Computed values

r²SCAN+rVV10 gives one Kr atom in Nb₂O₅ in the amorphous state (at one cell's bottleneck, in a ring of 6 Nb and 6 O atoms, centred 1.84 Å from the nearest atom of the undisturbed glass, closest contact Kr to O 2.70 Å, at the transition state) (remark: a learned potential made the glass) a krypton partial charge from Bader analysis of 0.03 e, a maximum atomic displacement of the glass of 0.92 Å and a glass-network distortion energy ΔE_dist of 1.26 eV.